DFT results

Rb₄H₄TeS₃ (Cm, No. 8)
functional: LDA
hole mass (harmonic mean over directions): 2.869 m_e

Ge4I5Br3 (Cm)
functional: rVV10
remark: doubtful
hole mass (harmonic mean over directions): 1.178 m_e

SrSnSeO₆ (P312, No. 149)
functional: r2SCAN
remark: doubtful
hole mass (harmonic mean over directions): 4.741 m_e

As₂SSe₂ (C2/m, No. 12)
functional: LDA
hole mass (harmonic mean over directions): 0.374 m_e